Calculated properties

Crystal & Space group & Case & Theory & Remark & Result \\
\hline
Ag$_5$CuHf$_6$ & Cmm2, #35 & - & LDA & doubtful: it includes the strain energy of another functional's geometry & formation energy from the elements -0.12 eV atom⁻¹ \\
K2GaScO4 & P2/m & - & HISS+SOC & without LO-TO splitting & highest phonon wavenumber at q = 0 (without LO–TO splitting) 597 cm⁻¹ \\
I$_2$Br & C2, #5 & +3% axial strain in the [010] direction & r2SCAN+D3(BJ) & - & distance from bromine to the furthest atom in its first coordination sphere 2.763 Å \\
ZrNaPO$_5$ & C2/c, #15 & - & LDA & - & effective mass of electrons 1.34 mₑ \\